Simulation summary

According to HSE06+D3, ordered Hf0.75Ti0.25SSe [Cm] has a theoretical band gap of 0.96 eV.

At the LDA level, Zn substituting for Ga in ScIrGa [Pnma] (1 in 8) shows a density of states within about 0.4 eV of the Fermi level of 0.548 states/eV per atom.

At the HSE06 level, TaZrSi (100) [P4/nmm] (thickness t = 5.7 Å) (remark: doubtful: it includes the strain energy of another functional's geometry) shows a surface energy of 2.65 J/m².

At the HSE03 level, the neutral point defect V(Ga) in GaCoSc2 [P4/mmm] (32 atoms/cell) shows a density of states within about 0.4 eV of the Fermi level of 0.387 states/eV per atom, a spin polarisation near the Fermi level of 20.01 %, a net spin moment of the cell of 7.506 μB and a largest spin moment on one atom of 1.766 μB.

According to r²SCAN, the point defect Pb(Ag) in AgBa2O3 [Immm] (11.1% Pb substitution) has a density of states within about 0.4 eV of the Fermi level of 0.101 states/eV per atom.

At the r²SCAN level, Ag8Sc (110) [I4/mmm] (thickness t = 12.2 Å) shows a work function of 4.05 eV.

At the r²SCAN level, SnBa4P [P4/mmm] shows a density of states within about 0.4 eV of the Fermi level of 0.498 states/eV per atom.

Experimentally, bulk RbSb (P212121) has a band gap of 0.88 eV. At the sX-LDA level, RbSb (001) [P212121] (thickness t = 6.4 Å) shows a theoretical band gap of 1.00 eV.

According to EAM (force field), MoW4Ta (010) [P21/m] (thickness t = 8.9 Å) has a surface energy of 2.40 J/m².

According to r²SCAN, the point defect Sn(P) (site 2 of 5) in AlGa5P5Sb [Pmm2] (1/20 substitution) has a lattice constant a of 3.946 Å, a lattice constant b of 3.939 Å, a lattice constant c of 16.93 Å, a mean distance from the doped site to its 4 nearest neighbours of 2.559 Å and a change in volume per atom of 1.483 %.

According to r²SCAN, Nb substituting for Hf in Hf2NiAl3 [R-3m] (1 in 8) has a lattice constant a of 5.195 Å, a lattice constant c of 12.23 Å, a mean distance from the doped site to its 16 nearest neighbours of 3.027 Å and a change in volume per atom of -0.953 %.

At the rev-vdW-DF2+U level, a freestanding sheet of UO2Br [Cmcm] (number of layers: 2) shows an ionization potential of 7.48 eV.